First-principles data

formula, symmetry, system, method, remark, result
LiHTaNbO₆, "R3, No. 146", -, PW91, -, energy of formation -2.33 eV/atom
Sr₂HfTiO₆, "Amm2, No. 38", -, PBEsol, -, longest distance from Ti to its first shell of neighbours 1.918 Å
TaSiC₂, "P3m1, No. 156", -, PET-OMAD-S (machine-learned potential), -, shear modulus (Hill average) 86.97 GPa; Young's modulus (Hill average) 228.9 GPa; elastic constant C11 359.2 GPa; elastic constant C12 114.0 GPa; elastic constant C13 128.7 GPa; elastic constant C33 409.9 GPa
ZrSiO4, C2, -, PBE, doubtful, hole mass (harmonic mean over directions) 2.325 m_e
InGaAsSb, R3m, -, PBEsol, -, volume 28.6 Å³/atom
alpha-ScHO₂, "Pnma, No. 62", -, PBE0, -, calculated smallest direct gap 7.356 eV
TiSiN₂O, "Cc, No. 9", (001) in-plane biaxial strain of +2.4%, HSE06+D3(BJ), -, calculated band gap 3.65 eV
MgMnF₄, "Cmmm, No. 65", -, PET-OMat-S (machine-learned potential), -, shear modulus (Hill average) 27.08 GPa; Young's modulus (Hill average) 73.57 GPa; Poisson's ratio (Hill average) 0.358; longitudinal speed of sound in a polycrystal 5.992 km/s; transverse speed of sound in a polycrystal 2.816 km/s; elastic Debye temperature 405.7 K
ordered Mg₀.₃₇₅Cd₀.₆₂₅, "P3m1, No. 156", [1-100] axis strained uniaxially by +3%, PBE, -, density of states within about 0.2 eV of the Fermi level 0.354 states/eV per atom
Tl₂SbBi, "P-4m2, No. 115", -, LDA, -, density of states within about 0.2 eV of the Fermi level 0.185 states/eV per atom; mean Fermi velocity 5.981 10⁵ m/s
Cs3Cl2Br, Immm, -3.6% uniaxial strain along [100], PBEsol, -, static permittivity 6.0
Ni₂Cu₂N, "P4/mmm, No. 123", "ε = +1.6% along [110], all other strain components zero", PBEsol, -, net moment 0.07 μB/atom
ZrO₂ (zirconia), "P4₂/nmc, No. 137", -, LDA, doubtful, hole mass (harmonic mean over directions) 1.583 m_e
Ga₃InAs₃Sb, "Cm, No. 8", -, PET-OMat-S+D3(BJ) (machine-learned potential), -, lowest optical phonon at the zone centre (negative if imaginary) 40.42 cm⁻¹
SnSe₂ (tin diselenide), -, isolated sheet, PET-OMAD-S (machine-learned potential), without LO-TO splitting, top optical phonon 256 cm-1
GeSi₂O₆, "C222, No. 21", [001] axis strained uniaxially by -1.5%, HSE06@PBE, -, calculated band gap 6.58 eV